DFT results

r2SCAN+SOC gives the Mg3Y3AuCu2 (10-10) surface (P-62m) (slab thickness = 12.8 Å) (remark: doubtful: it includes the strain energy of another functional's geometry) an E_surf of 1.3 J/m2.
r2SCAN+SOC predicts that Ta3Nb4 (I4/mmm) (remark: doubtful: it includes the strain energy of another functional's geometry) has a formation energy of 0.0 eV atom⁻¹.
r2SCAN predicts that a neutral Fe monovacancy in MgFe3C (Pm-3m) (35-atom host supercell, chemical potentials taken from the elemental phases) (remark: doubtful) has an E_form of 0.8 eV.
BLYP predicts that a (100) thin film of Pt4NiCu5 (ca. 13 Å thick, in the ordered crystal's own setting, outermost Cu sites occupied by Ag) has a net magnetization of 0.1 μ_B/atom.
r2SCAN+D3(BJ)-ATM gives the Sc5S2 (001) surface (C2/c) (slab thickness = 9.3 Å) a vacuum work function of 3.4 eV.
r2SCAN gives KIBr6 (P-1) a cell parameter a of 5.435 angstrom, a lattice constant b of 7.384 angstrom and a c of 8.232 angstrom.
HSE12 gives a neutral Sn monovacancy in a sheet of Sn2PtS6 (simulation box of 27 atoms) a calculated maximum gap around the Fermi energy of 2.210 eV and a calculated energy gap between occupied and unoccupied states of 2.210 eV.
PBEsol gives ordered Sc0.25In0.5Al0.25N (R3m) a G_Hill of 118.2 GPa, an isotropic Young's modulus in the Voigt–Reuss–Hill (VRH) scheme of 297.2 GPa, an elastic constant C11 of 378.1 GPa, an elastic constant C12 of 133.0 GPa and an elastic constant C13 of 99.72 GPa.
SevenNet-0 (machine-learned potential) predicts that BeHg3TeS3 (R3m) has a transverse sound velocity vt of the polycrystalline aggregate of 1.409 km/s and a θD from the mean sound velocity of 160.5 K.
HISS gives PdAuAgIn2 (P3m1) a calculated energy gap of 0.0 eV.
r2SCAN gives a neutral S monovacancy (site 2 of 4) in ordered PtSSe0.5Te0.5 (Cm) (simulation box of 36 atoms) an average DOS within approximately ±0.4 eV of the Fermi level of 0.243 states/eV per atom.
PBEsol predicts that an As-on-Ge substitution in HfRh6Ge3P (P-6m2) (1 in every 9 substituted) has an average DOS within approximately ±0.4 eV of the Fermi level of 0.474 states/eV per atom.